First-principles data

Co2CuNiP2 (P-4m2, no. 115) was studied in PET-OMat-S (machine-learned potential), where its mixing enthalpy with respect to P4/nmm CoNiP and P4/nmm CoCuP equals 3.070 meV atom⁻¹.